DFT results

Crystal & Space group & Method & Remark & Energy of mixing from PbI2 and SnI2 in the P-3m1 structure [meV/atom] \\
\hline
SnPbI$_{4}$ & P2/m & r2SCAN+rVV10 & doubtful: it includes the strain energy of another functional's geometry & 0.559 \\